Calculated properties

transition-state theory on r²SCAN+rVV10 gives the reaction [C6H6N]* + WF6 → F* + [C6H6N]WF5 at a full inhibitor layer of aniline (bound by aniline + OH* → C6H6N* + H2O; 4.5 per nm²) on amorphous Al2O3 with 7.2 OH per nm² (1.11 nm² cell, gas at 10 Pa) (remark: not checked against measurements; from a constrained structure, not a true saddle; one patch of a glass that a learned potential made; the slab has a lower form; the top may be a constrained point on the way into the layer; with estimated vibrations) an Arrhenius Ea of the reaction from the adsorbed state at 400 °C of 1.46 eV, a log10(A / s⁻¹) for the reaction from the adsorbed state at 400 °C of 11.0, a common logarithm of the forward reaction rate coefficient (per second, from the adsorbed state) at 400 °C of 0.1 and a log10 of the reactive uptake coefficient at 400 °C of -14.2.